Simulation summary

- CO<sub>2</sub> (P4<sub>2</sub>/mnm), pressure: 4 GPa: HSE06+D3 lattice constant a 3.973 Å, c-axis lattice parameter 4.489 Å, ρ<sub>calc</sub> 2.063 g cm⁻³, average nearest-neighbour interatomic distance 1.160 Å [expt.: CO2 (solid, Pa-3) at ambient pressure: density 1557 kg/m³ (198 K)]